Formula, Symmetry, Case, Method, Remark, Result
Mo(110) slab with an adatom, -, "added Mo atom (originally bonded to 4 Mo) carrying 1 HCOO, A = 1.75 nm² per surface cell", r2SCAN+rVV10, -, Bader charge of the Mo atom 0.43 e; total net charge on the ligands (Bader) -1.25 e; displacement of the Mo atom away from the surface 0.05 Å; minimum Mo-surface bond length 2.37 Å; number of bonds anchoring the molybdenum atom to the surface that remain 4
zinc-blende GaP, F-43m, Mo on Ga's site, r²SCAN, -, Bader charge on Mo for defect charge state q = +1 1.07 e; Bader charge on Mo for defect charge state q = 0 0.94 e; Bader charge on Mo for defect charge state q = -1 0.80 e
B-Nb2O5, -, Mo_i, r²SCAN, this charge state isn't settled, Bader charge on Mo for defect charge state q = +3 2.12 e; Bader charge on Mo for defect charge state q = +2 1.98 e
trigonal YOF, -, Mo_i, r²SCAN, this charge state isn't settled, Bader charge on Mo for defect charge state q = 0 0.62 e
InP, -, Mo_In, r2SCAN+rVV10, -, Bader charge on Mo for defect charge state q = +1 1.09 e; Bader charge on Mo for defect charge state q = -1 0.85 e
4H-SiC, -, Mo_i, r²SCAN, -, Bader charge on Mo for defect charge state q = +4 1.00 e; Bader charge on Mo for defect charge state q = +1 0.22 e; Bader charge on Mo for defect charge state q = 0 0.02 e
ordered Sc0.125Al0.875N, "Cm, No. 8", "Mo_Sc, atomically ordered alloy", r²SCAN, this charge state isn't settled, Bader charge on Mo for defect charge state q = 0 1.47 e